Calculated properties

GW (G0W0@PBE) gives Al3PAs2 (space group P3m1) (applied [11-20]–[0001] shear of +4.5%) a calculated energy gap of 1.8 eV.
r2SCAN+D3(BJ) gives BiSbTe (space group P3m1) (remark: doubtful: so small a gap may close between the k-points) a calculated energy gap of 0.1 eV.